a perfect crystal of C11b WSi2, pulled normal to (101) at 0 K with the lateral lattice held and no shear, in its smallest cell, which allows no slip, tension positive; RPBE; normal stress (at 0% strain) 0.2 GPa; normal stress (at 3% strain) 11.9 GPa; normal stress (at 6% strain) 21.1 GPa; normal stress (at 9% strain) 28.0 GPa; normal stress (at 12% strain) 32.9 GPa; normal stress (at 15% strain) 36.4 GPa
reduced-density amorphous InGaZnO4 (ρ = 4.75 g cm⁻³), Ga atom (neighbours O at 1.83, 1.89 and 1.96 Å; H at 1.57 Å; nearest metal Ga at 3.00 Å; 1.57 Å from the defect) at an O vacancy holding two H (charge +2; as one H on metal and a hydroxyl; the missing O was bonded to 1 Ga and 2 Zn; nearest metals Ga at 1.8 Å, Zn at 2.5 Å, Zn at 2.8 Å, In at 3.1 Å and Ga at 3.7 Å); LAK ΔSCF on r2SCAN geometries (remark: not checked against measurements; a learned potential made the glass; without the cell's charged background, about 0.2 eV higher per unit of positive charge); core-level Ga 2p binding-energy shift (relative to its element's mean in the defect-free film) 1.23 eV
an O vacancy with added 2 H near the interface of amorphous Al2O3 on amorphous InGaZn4O7, 2.2 Å into the amorphous InGaZn4O7 from interface 1; TASK (remark: one site in one model; one charge is only metastable; the glass itself may hold the carrier; the same calculation in HSE06 missed its lab check); transition level above valence band of amorphous InGaZn4O7 (+1/0) -0.25 eV
Si (silicon) (Fd-3m, No. 227), ordered alloy with B on 1 of 8 Si sites, neutral Si7B supercell, space group P-43m, uniaxial tension along [111], all other stress components relaxed; r2SCAN; shortest Si-B distance (among the unstrained crystal's neighbours, at the highest stress) 2.07 Å; longest Si-B distance (among the unstrained crystal's neighbours, at the highest stress) 2.57 Å; shortest Si-Si distance (among the unstrained crystal's neighbours, at the highest stress) 2.38 Å; longest Si-Si distance (among the unstrained crystal's neighbours, at the highest stress) 2.64 Å
bare Ru(0001) surface, full inhibitor layer of 2,2,6,6-tetramethyl-3,5-heptanedione (enol) (bound by Hthd → C11H19O2* + ½ H2), 1.57 nm² periodic slab, molecular surface concentration 1.9 nm⁻²; RPBE//r2SCAN+rVV10 (remark: r2SCAN+rVV10 missed its lab check on layers' densities and losses); mean reaction energy per molecule 1.94 eV; reaction energy of putting back the most weakly held molecule 3.20 eV
a 2-atom Cu cluster on bare TaC(100), lowest form found, unreacted with the surface; PBEsol (remark: the same calculation in r2SCAN+rVV10 missed its lab check); binding energy per atom against isolated adatoms (positive if bound) 0.53 eV; energy to detach one atom as an isolated adatom 1.07 eV; energy per atom relative to the bulk metal 0.93 eV; binding energy per atom against free atoms (positive if bound) 3.14 eV
low-cristobalite SiO2(101) with 4.9 single silanol groups per square nanometre, reaction O-HfCl3* + NH3 → O-HfCl2(NH2)* + HCl (co-reactant's ligand exchange; following O-H* + HfCl4 → O-HfCl3* + HCl; the grafted Hf is bonded to one O and one OH of the surface), 1.63 nm² surface cell; r2SCAN+rVV10; length of the new Hf-N bond in the product 2.04 Å
initially bare Cu(100), after adsorbing 15.8 O per nm², removal of one surface atom as Cu(g), 1.01 nm² cell; rev-vdW-DF2//r2SCAN+rVV10 (remark: not checked against measurements; a rebuilt layer, which a real surface needn't reach; an upper bound; its electronic state is in doubt; r2SCAN+rVV10's magnetism here may be an artefact); removal energy (at the easiest site found, with any ligands taken from the surface) 4.36 eV
Mo (Im-3m), V on Mo's site at the top of the slip by 1/2[11-1] on (112); RPBE on r2SCAN geometries (remark: not checked against measurements); segregation energy (on the site nearest the fault plane, negative if bound) 0.119 eV; segregation energy (on the lowest site near the fault, negative if bound) 0.067 eV
homolytic cleavage of the Se–Cl bond in gaseous SeCl; ωB97M-V//ωB97X-D3(BJ) (remark: not checked against measurements); bond dissociation energy at 0 K 2.72 eV
gas-phase reaction [Ga(NEt2)3]2 → 2 Ga(NEt2)3; a collision-limit estimate on r2SCAN-D4//PBE0-D3(BJ) (remark: not checked against measurements); log10 of an upper bound on the high-pressure rate constant in s⁻¹ (200 °C) 7.4; log10 of an upper bound on the high-pressure rate constant in s⁻¹ (300 °C) 9.9; log10 of an upper bound on the high-pressure rate constant in s⁻¹ (400 °C) 11.6
gaseous WF3(NH2)⁻, anion of: amidotrifluorotungsten; ωB97M-V//ωB97X-D3(BJ); ground-state spin multiplicity 2